DFT results

* Ag$_{2}$ThP$_{2}$ (No. 164): hybrid DFT (HSE06) theoretical least direct gap 1.80 eV
* hexagonal MnH₃AsO₆ (P6₃, hexagonal): r2SCAN+rVV10, at 0 K, by one route spontaneous polarisation 44.7 μC/cm²